Computed values

diffusion of titanium in bulk copper by RPBE+D4 (remark: the same calculation in r2SCAN missed its lab check) -> migration barrier of the pair of substitutional Ti and a vacancy on Cu sites 0.76 eV